DFT results

formula; theory; remark; energy of reaction with all species adsorbed separately [eV]
reaction C5H6* → C5H5* + H* on the Ir(211) surface; optB88-vdW//rev-vdW-DF2; not checked against measurements; -0.21